At the r2SCAN meta-GGA level, NiCu2Sn2 (P-6m2, No. 187) shows an electronic density of states near the Fermi level (within about 0.2 eV) of 0.241 states/eV per atom.

At the r2SCAN meta-GGA level, HfNb2Te6 (P-31m, No. 162) (remark: doubtful: it includes the strain energy of another functional's geometry) shows a formation energy per atom of -0.63 eV atom⁻¹.